Computed values

Within PET-OMat-S (machine-learned potential), Mn4SiGe3 in #146 is found to have a mixing enthalpy with respect to P213 MnSi and P213 MnGe of 29.12 meV/atom. Mn2SiGe in #4 was studied in HSE06 (remark: doubtful: it includes the strain energy of another functional's geometry), where its mixing enthalpy with respect to P213 MnSi and P213 MnGe equals 50.39 meV/atom.